At the PBE level, Fe3Mo2Nb2 in P6/mmm shows a density of 9.11 g/cm³, an energy above competing phases of 19 meV/atom, a cohesive energy of 6.00 eV/atom and a states at Fermi level of 1.08 per eV per atom.

At the PBE level, delafossite CuInO2 in R-3m shows a density of 6.14 g/cm³, an energy above competing phases of 6 meV/atom and a cohesive energy of 4.14 eV/atom.

At the r2SCAN level, trigonal cesium antimony chloride in P-3m1 shows a density of 3.37 g/cm³, an energy above competing phases of -19 meV/atom and a cohesive energy of 2.99 eV/atom.

According to r2SCAN+D4, Al2O13Si5 in C2 has a density of 2.56 g/cm³ and an energy above competing phases of 125 meV/atom.

At the r2SCAN level, BCY in Cmcm shows a density of 4.76 g/cm³, an energy above competing phases of 55 meV/atom, a cohesive energy of 6.53 eV/atom and a states at Fermi level of 0.19 per eV per atom.

According to r2SCAN, AgO4PRb in Pccm has a density of 3.72 g/cm³ and a cohesive energy of 4.39 eV/atom.

According to r2SCAN, zinc silicon arsenide in P-4m2 has a density of 4.71 g/cm³ and a cohesive energy of 3.20 eV/atom. Measurements on ZnSiAs2 (I-42d) find a density of 4.69 g/cm³ (298 K, pycnometry).

At the r2SCAN+U level, double perovskite La2MgMnO6 shows a density of 6.43 g/cm³.

At the r2SCAN+rVV10 level, As2MnSr2 in Ibam shows a density of 4.69 g/cm³, an energy above competing phases of -48 meV/atom and a cohesive energy of 3.88 eV/atom.

According to r2SCAN, Au2GdLa in Fm-3m has a density of 11.31 g/cm³, an energy above competing phases of 73 meV/atom, a cohesive energy of 4.52 eV/atom and a states at Fermi level of 0.65 per eV per atom.

According to PBE, ScCoGa in Pnma has a density of 6.17 g/cm³, an energy above competing phases of 9 meV/atom, a cohesive energy of 4.43 eV/atom and a states at Fermi level of 0.75 per eV per atom.

At the r2SCAN+U level, Cl4NaTi in P21/c shows a density of 2.46 g/cm³ and an energy above competing phases of 22 meV/atom.